## Ga2TeSe (P-3m1), -1% biaxial strain in the (0001) plane
MACE-MPA-0+D3(BJ) (machine-learned potential) results
atomic volume: 26.6 Å3/atom

## Na4AgAlSn2 (C2/m), under uniaxial strain of -1% in the [001] direction
PET-OMAD-S (machine-learned potential) results
atomic volume: 25.9 Å3/atom

## ScGa2AlO6 (R3), under uniaxial strain of -2.4% in the [0001] direction
PET-OMAD-S (machine-learned potential) results
atomic volume: 9.7 Å3/atom

## ordered Sn0.25Si0.75C (P-43m), under uniaxial strain of -0.8% in the [111] direction
DFT-PBEsol results
atomic volume: 11.7 Å3/atom